First-principles data

* LaNi2Al [P63/mmc, hexagonal]: r2SCAN meta-GGA unscreened plasma energy of free electrons 4.46 eV, least unscreened plasma energy over polarisations 3.57 eV, lowest plasmon 12.42 eV, plasmonic quality −ε1/ε2 at 633 nm 0.16, sunlight absorbed by an opaque piece 40 %, daylight through a 10 nm film 29 %
* CsTmBeSe3 [P21/m, monoclinic]: r2SCAN+rVV10 electron density of states mass 0.75 m_e, effective density of conduction states at 300 K 1.6e+19 per cm³, distance to the next conduction band 0.36 eV, hole mass 0.74 m_e, hole density of states mass 2.0 m_e, effective density of valence states at 300 K 7.3e+19 per cm³
* NaInAs [C2/m, monoclinic]: r2SCAN + SOC valence spin splitting 0.00 meV, valence spin splitting coefficient α 0.00 eV Å, conduction spin splitting 0.00 meV, conduction spin splitting coefficient α 0.00 eV Å
* LaBiCl6 [C2/m]: r2SCAN+rVV10 mean Bader basin volume (La) 21.1 Å³, mean Bader basin volume (Bi) 20.1 Å³, mean Bader basin volume (Cl) 33.9 Å³
* TiTaVO6 [P42nm, tetragonal]: r2SCAN+U electron density of states mass 8.1 m_e, effective density of conduction states at 300 K 5.8e+20 per cm³, distance to the next conduction band of its spin 0.00 eV, hole mass 11 m_e, hole density of states mass 8.1 m_e, effective density of valence states at 300 K 5.7e+20 per cm³
* Ba2Ni4Ga3Si [P-4m2, tetragonal]: r2SCAN meta-GGA resistivity times mean free path along worst axis 36.7 ×10⁻¹⁶ Ω m²
* C3H2AgN3O3 [P21/c, monoclinic]: r2SCAN+rVV10 electron mass (along b) 2.0 m_e, electron mass (at 19° from a) 2.9 m_e, electron mass (at 19° from the normal to the ab plane) 5.5 m_e
* Y4ScAl5 [P4/mmm, tetragonal]: r2SCAN meta-GGA shear modulus 37.8 GPa, Young's modulus 95.8 GPa, Poisson ratio 0.27, density 3.95 g/cm³, hydrostatic bulk modulus 68.4 GPa, universal anisotropy index 4.6